First-principles data

Crystal	Symmetry	Method	Remark	Energy relative to the composition-weighted average of Bi₂O₂S and Sc₂O₂S in their I4/mmm forms [meV atom⁻¹]
BiScO₂S	Cmcm, #63	HSEsol	doubtful: it includes the strain energy of another functional's geometry	45.05
ScBi3O4S2	Amm2	DFT-PBEsol	doubtful: the cell and its end members may not have kept one structure	29.90